Calculated properties

At the r2SCAN+rVV10 level, N on O's site in free-standing monolayer BiOCl (remark: one charge is never the lowest in HSE06 (negative U); such values missed their lab check) shows a transition level above valence band (0/-1) of 0.44 eV, a transition level below conduction band (0/-1) of 2.75 eV and a transition level relative to the vacuum level (0/-1) of -7.27 eV. According to r2SCAN+rVV10 + SOC, the S-on-Mo substitutional defect in suspended monolayer 2H-MoS$_{2}$ subjected to 2% equibiaxial tension (remark: such values missed their lab check) has a transition level above valence band (+1/0) of -0.21 eV, a transition level below conduction band (+1/0) of 1.50 eV, a transition level relative to the vacuum level (+1/0) of -6.22 eV, a transition level above valence band (0/-1) of 1.18 eV, a transition level below conduction band (0/-1) of 0.11 eV and a transition level relative to the vacuum level (0/-1) of -4.83 eV. At the HSE06 level, the complex formed by an O interstitial defect and a P-on-Si substitution in 4H-SiC (P6$_{3}$mc, No. 186) (ground-state configuration in each charge state) (remark: not checked against measurements) shows a transition level above valence band (+1/-1) of 2.27 eV, a pressure coefficient of the transition level's height above the valence band (+1/-1) of 0 meV/GPa and a pressure coefficient of the transition level's depth below the conduction band (+1/-1) of 2 meV/GPa. At the DD-r2SCAN level, Pd on Si's site in beta-Si3N4 (P63/m) (net spin 1 μB at charge +1 and 2 μB at charge 0) (remark: the spin is unsure) shows a transition level above valence band (+1/0) of 0.73 eV and a transition level below conduction band (+1/0) of 6.22 eV. According to HSE06, the complex formed by the O vacancy and an As-on-Si substitution in alpha-quartz SiO$_{2}$ (P3$_{2}$21, No. 154) (μ$_{tot}$(q = +2) = 1 μB, μ$_{tot}$(q = +1) = 0 μB, q = +2 in a metastable atomic configuration) has a transition level above valence band (+2/+1) of 0.43 eV and a transition level below conduction band (+2/+1) of 7.39 eV. According to G0W0@r2SCAN + r2SCAN relaxation energies, a P-on-O substitution in sinoite (Si$_{2}$ON$_{2}$) (remark: an unsure finite-size correction; the carriers may be the host's own; a charge may not be stable; the host's gap may be too narrow; not converged with the cell's size; not checked against measurements) has a transition level above valence band (+3/+2) of 0.98 eV. At the r2SCAN with HSE06 band edges level, an Y-on-B substitution in zinc-blende BP (F$\bar{4}$3m, No. 216) (remark: less sure for a partly filled d or f shell) shows a transition level above valence band (+1/0) of 0.95 eV and a transition level below conduction band (+1/0) of 1.01 eV. According to DD-RSH-CAM, a Ca-on-Zr substitution in polar orthorhombic ZrO$_{2}$ has a transition level above valence band (0/-2) of 1.82 eV and a transition level below conduction band (0/-2) of 4.65 eV. According to DD-RSH-CAM, a Cd-on-Al substitution in GaAl$_{7}$N$_{8}$ (Cm, No. 8) (ordered alloy, Wyckoff position 2a, coordinated by 4 N at an average distance of 1.90 Å) (remark: a lower state may be missing; this method missed its lab check) has a transition level above valence band (+1/0) of 0.77 eV, a transition level below conduction band (+1/0) of 5.22 eV, a transition level above valence band (0/-1) of 1.50 eV and a transition level below conduction band (0/-1) of 4.48 eV. According to DD-RSH-CAM, a Co interstitial defect in rutile TiO$_{2}$ (remark: a lower state may be missing; less sure for a partly filled d or f shell; this method missed its lab check) has a transition level above valence band (+3/+2) of 1.98 eV, a transition level below conduction band (+3/+2) of 2.11 eV, a transition level above valence band (+2/+1) of 3.71 eV and a transition level below conduction band (+2/+1) of 0.38 eV. At the HSE06 level, the complex formed by a H interstitial defect and a Si-on-B substitution in zinc-blende BN (ground-state configuration in each charge state) (remark: the pair may not be bound; not checked against measurements) shows a transition level above valence band (+2/0) of 2.45 eV, a pressure coefficient of the transition level's height above the valence band (+2/0) of -6 meV/GPa and a pressure coefficient of the transition level's depth below the conduction band (+2/0) of 9 meV/GPa. At the HSE06 level, a Bi-on-Mg substitution in MgO (Fm$\bar{3}$m, No. 225) (remark: spin-orbit coupling matters here, and is left out; a charge may not be stable; the host's gap may be too narrow) shows a transition level above valence band (+3/+2) of 1.45 eV, a transition level below conduction band (+3/+2) of 5.09 eV, a transition level above valence band (+2/+1) of 1.67 eV and a transition level below conduction band (+2/+1) of 4.87 eV.